{"compound": "orthorhombic Sr7In3N2(151) surface", "space_group": "Cmmm", "method": "DFT-r2SCAN", "specific surface energy [J/m²]": 0.7}
{"compound": "Nb5N6", "space_group": "P63/mcm", "system": "interstitial Co", "method": "DFT-r2SCAN", "Co binding energy (one added atom) [eV]": -1.58, "relaxation volume Ω_rel of an interstitial cobalt atom [Å^3]": 3.6, "net cell magnetic moment change ΔM for one added Co atom [Bohr magnetons]": 1.84}
{"compound": "monoclinic Ge3AsTe6(10-2) surface", "space_group": "P21/m", "method": "r²SCAN+D4", "specific surface energy [J/m²]": 0.2}
{"compound": "PaOs", "space_group": "Cmcm", "method": "DFT-r2SCAN", "formation enthalpy [eV atom⁻¹]": -0.5}
{"compound": "DyPtAs", "space_group": "P63/mmc", "method": "DFT-r2SCAN", "remark": "4f moments left out", "net magnetic moment μ [μB/atom]": 0.0}
{"compound": "orthorhombic ZnBeO2", "space_group": "Pna21", "method": "DFT-r2SCAN", "average surface energy γ_avg of the Wulff particle [J/m²]": 1.47, "proportion of the equilibrium particle surface occupied by the dominant facet type [%]": 22, "flatness of the Wulff construction": 1.071, "energy of formation for a particle 5 nanometres in size [eV atom⁻¹]": -2.172}
{"compound": "rhombohedral KPd2Sn", "space_group": "R-3m", "method": "DFT-r2SCAN", "elastic shear modulus [GPa]": 16, "Young's modulus E [GPa]": 43}
{"compound": "La2Zr2O7 pyrochlore", "method": "G0W0 with spin-orbit coupling", "calculated band gap Eg [eV]": 6.0}
{"compound": "kesterite Ag2ZnSiSe4", "method": "HISS", "calculated HISS band gap [eV]": 2.43, "calculated HISS minimum direct gap minus fundamental gap [eV]": 0.00}
{"compound": "InSbSe", "space_group": "Pbam", "method": "DFT-r2SCAN", "net magnetic moment μ [μB/atom]": 0.0}
{"compound": "tetragonal CuInSiS4", "space_group": "I-4", "system": "V_S× center, μ_S at the S-rich limit", "method": "DFT-HSE06", "defect formation enthalpy ΔHf [eV]": 2.3}
{"compound": "triclinic Ag8Hg7CrSb8Se16", "space_group": "P1", "method": "DFT-HSE06", "calculated lowest direct bandgap [eV]": 0.40}